1. tetragonal YTi2AlC (P4/mmm): GGA-PBEsol heat of formation -0.44 eV atom⁻¹
2. triclinic ZrSe2Cl2 (P-1): rVV10 (remark: without LO-TO splitting) ω_max(Γ) 303 cm⁻¹